Simulation summary

Calculations on CaAl2SiS6 in Cmce with r²SCAN yield a density of 2.28 g/cm³ and a cohesive energy of 4.51 eV/atom.